First-principles data

Calculations on tetragonal TiCu2Ga (P4/mmm) with PET-MAD-S 1.6 (machine-learned potential) (remark: without LO-TO splitting) yield a highest-frequency Γ mode without LO–TO splitting of 293 cm⁻¹.